We ran r2SCAN-D4//PBE0-D3(BJ) on the gas-phase reaction ZrI4 + HF → ZrFI3 + HI (remark: not checked against measurements) and found that its enthalpy of reaction at 298 K is -34.8 kJ/mol.